| crystal | system | functional | remark | result |
|---|---|---|---|---|
| a-InGaZnO4 model prepared by cooling at 270 K/ps | O atom (neighbours Zn at 1.96 Å (which has 2 O), Zn at 1.97 Å (4 O), In at 2.16 Å (6 O), In at 2.23 Å (5 O); 3.18 Å from the defect) at interstitial H (charge -1; as H on metal; nearest metals Zn at 1.6 Å, Ga at 2.4 Å, Ga at 2.6 Å, Zn at 3.3 Å and Zn at 3.4 Å) | HSE06 on r2SCAN geometries | such values missed their lab check; a learned potential made the glass; usually not the lowest form at this charge; includes a lasting rearrangement of the glass | ¹⁷O NMR quadrupolar coupling parameter C_Q 1.73 MHz; quadrupolar asymmetry parameter η_Q 0.59 |
| amorphous Ga-Zn oxide (Ga:Zn = 2:1) | O atom (bonded to 2 Ga and 1 Zn; 2.81 Å from the defect) at an O vacancy holding one H (charge -1; as H on metal; the missing O was bonded to 2 Ga and 2 Zn; nearest metals Ga at 1.1 Å, Ga at 1.7 Å, Zn at 2.5 Å, Ga at 3.2 Å and Zn at 3.4 Å) | LAK on r2SCAN geometries | such values missed their lab check; a learned potential made the glass; metals trap two of the electrons, and in HSE06 such forms are almost never as stable as charge +1; includes a lasting rearrangement of the glass | ¹⁷O NMR quadrupolar coupling parameter C_Q 4.78 MHz |
| amorphous InGaZnO_x (In/Ga/Zn molar ratio 5/1/3) | O atom (bonded to 3 In and 1 Zn at 1.94 to 2.23 Å), no defects, quench #4 | r²SCAN | such values missed their lab check; a learned potential made the glass | ¹⁷O NMR quadrupolar coupling parameter C_Q -2.09 MHz; quadrupolar asymmetry parameter η_Q 0.82 |
| amorphous oxide of In and Ga in the atomic ratio 1:1 | O atom (bonded to 1 In and 3 Ga; 2.70 Å from the defect) at an O vacancy holding one H (charge +1; as H on metal; the missing O was bonded to 3 In and 1 Ga; nearest metals Ga at 1.9 Å, In at 2.2 Å, In at 2.5 Å, In at 2.8 Å and In at 3.2 Å) | HSE06 on r2SCAN geometries | such values missed their lab check; a learned potential made the glass | ¹⁷O NMR quadrupolar coupling parameter C_Q 2.38 MHz |
| amorphous InGaZnO_x (In/Ga/Zn molar ratio 4/1/1) | O atom (bonded to 3 In and 1 Zn; 2.80 Å from the defect) at an O vacancy holding one H (charge +1; as H on metal; the missing O was bonded to 2 In, 1 Ga and 1 Zn; nearest metals In at 2.1 Å, Ga at 2.1 Å, In at 2.2 Å, Zn at 2.4 Å and Zn at 3.4 Å) | LAK on r2SCAN geometries | such values missed their lab check; a learned potential made the glass | ¹⁷O NMR quadrupolar coupling parameter C_Q -3.50 MHz |
| amorphous oxide of In and Zn in the atomic ratio 1:1 | O atom (bonded to 3 In and 1 Zn at 2.07 to 2.20 Å), no defects, quench #3 | r²SCAN | such values missed their lab check; a learned potential made the glass; the sign means little, as η is near 1 | ¹⁷O NMR quadrupolar coupling parameter C_Q 1.24 MHz; quadrupolar asymmetry parameter η_Q 0.93 |
| amorphous InGaZnO_x (In/Ga/Zn molar ratio 4/2/3) | O atom (bonded to 1 In, 1 Ga and 1 Zn; 3.76 Å from the defect) at an O vacancy holding two H (charge +2; as one H on metal and a hydroxyl; the missing O was bonded to 4 In; nearest metals In at 2.1 Å, In at 2.3 Å, In at 2.6 Å, In at 2.6 Å and In at 3.3 Å) | r²SCAN | such values missed their lab check; a learned potential made the glass; the sign means little, as η is near 1 | ¹⁷O NMR quadrupolar coupling parameter C_Q 4.26 MHz; quadrupolar asymmetry parameter η_Q 0.91 |
| amorphous InGaZnO_x (In/Ga/Zn molar ratio 1/2/1) | O atom (bonded to 1 In, 1 Ga and 1 Zn; 2.72 Å from the defect) at interstitial H (charge -1; as H on metal; nearest metals Zn at 1.7 Å, In at 2.0 Å, In at 2.6 Å, Zn at 3.0 Å and Ga at 3.1 Å) | HSE06 on r2SCAN geometries | such values missed their lab check; a learned potential made the glass; usually not the lowest form at this charge | ¹⁷O NMR quadrupolar coupling parameter C_Q 5.56 MHz |